Relaxed structures from a DFT study of these cases:
- perovskite BaTiO3 with 1 Zr for Ti in 8 formula units; stress-free
- perovskite BaZrO3; stress-free

They can include metastable forms, forms that only their symmetry keeps from distorting, and reference structures, such as a clean host or a free molecule. Many lattices were held, and may come from another functional. Learned potentials proposed many of the starting structures, and made any amorphous part.

A crystal, started in the perovskite structure (8 Ba, 24 O, 7 Ti and 1 Zr atoms), loosely relaxed in PBEsol with the lattice free:
40
Lattice="8.0506 -0.0113 0.0008 -0.0113 8.0431 -0.0047 0.0008 -0.0047 8.0116" pbc="T T T"
O 2.005 6.065 0.02
Ba 3.997 0.058 0.072
Ba 7.977 0.056 0.083
O 2.023 2.028 0.131
O 6.035 2.037 0.129
Ba 3.99 4.118 0.062
Ba 7.972 4.104 0.074
O 6.036 6.052 0.104
Ti 5.924 2.141 1.995
O 2.005 4.025 2.044
Ti 5.932 6.152 2.004
O 2.001 8.023 2.041
O 0.026 2.048 2.08
O 4.075 2.041 2.081
Ti 1.887 2.164 2.06
O 6.037 4.022 2.086
O 0.02 6.063 2.058
O 4.062 6.057 2.058
Ti 1.897 6.173 2.129
O 6.031 8.026 2.083
Ba 3.995 0.055 4.035
O 2.025 2.028 3.991
Ba 3.986 4.122 4.033
Ba 7.985 4.116 4.046
O 2.006 6.064 4.003
Ba 7.983 0.05 4.053
O 6.036 2.035 4.112
O 6.037 6.051 4.097
Ti 6.007 2.155 5.986
O 2.019 4.13 6.04
Ti 5.919 6.165 6.007
O 2.014 8.007 6.038
O 4.088 2.026 6.096
O 7.97 2.021 6.097
Zr 1.985 2.064 6.065
O 6.032 4.016 6.087
O 0.023 6.065 6.071
Ti 1.881 6.089 6.15
O 4.071 6.06 6.069
O 6.027 8.015 6.086

A crystal, started in the perovskite structure (Ba8Ti7ZrO24), relaxed in PBEsol with the lattice free:
{"group": "R3m", "cell": {"a": 11.352, "c": 13.954}, "sites": [["Ba", "3a", 0, 0, 0.0009], ["Ba", "3a", 0, 0, 0.4962], ["Ba", "9b", 0.003, 0.5015, 0.9975], ["Ba", "9b", 0.1684, 0.3367, 0.8322], ["O", "9b", 0.0818, 0.1637, 0.1728], ["O", "9b", 0.0871, 0.1742, 0.6683], ["O", "9b", 0.1684, 0.0842, 0.3388], ["O", "9b", 0.1712, 0.0856, 0.841], ["O", "18c", 0.0024, 0.2511, 0.5051], ["O", "18c", 0.0042, 0.2521, 0.0061], ["Ti", "3a", 0, 0, 0.2427], ["Ti", "9b", 0.0005, 0.5003, 0.7411], ["Ti", "9b", 0.0076, 0.5038, 0.2432], ["Zr", "3a", 0, 0, 0.7512]]}

A crystal, started in the perovskite structure (Ba8Ti7ZrO24), relaxed in r2SCAN+rVV10 with the lattice free:
{"group": "R3m", "cell": {"a": 11.392, "c": 14.006}, "sites": [["Ba", "3a", 0, 0, 0.001], ["Ba", "3a", 0, 0, 0.4966], ["Ba", "9b", 0.0029, 0.5014, 0.9978], ["Ba", "9b", 0.1683, 0.3366, 0.8324], ["O", "9b", 0.0816, 0.1632, 0.1729], ["O", "9b", 0.087, 0.174, 0.6679], ["O", "9b", 0.1689, 0.0844, 0.3389], ["O", "9b", 0.1715, 0.0857, 0.8407], ["O", "18c", 0.0029, 0.2514, 0.5052], ["O", "18c", 0.0047, 0.2523, 0.0062], ["Ti", "3a", 0, 0, 0.2424], ["Ti", "9b", 0.0005, 0.5002, 0.7408], ["Ti", "9b", 0.0078, 0.5039, 0.2431], ["Zr", "3a", 0, 0, 0.7512]]}

A crystal, started in the perovskite structure (Ba8Ti7ZrO24), relaxed in LDA with the lattice free:
{"group": "R3m", "cell": {"a": 11.243, "c": 13.801}, "sites": [["Ba", "3a", 0, 0, 0.0016], ["Ba", "3a", 0, 0, 0.4966], ["Ba", "9b", 0.0031, 0.5016, 0.998], ["Ba", "9b", 0.1684, 0.3368, 0.8329], ["O", "9b", 0.0822, 0.1644, 0.1719], ["O", "9b", 0.0872, 0.1744, 0.668], ["O", "9b", 0.1676, 0.0838, 0.3379], ["O", "9b", 0.1713, 0.0856, 0.8409], ["O", "18c", 0.0016, 0.2507, 0.5043], ["O", "18c", 0.0034, 0.2518, 0.0053], ["Ti", "3a", 0, 0, 0.2446], ["Ti", "9b", 0.0009, 0.5004, 0.7428], ["Ti", "9b", 0.0066, 0.5033, 0.2444], ["Zr", "3a", 0, 0, 0.7513]]}
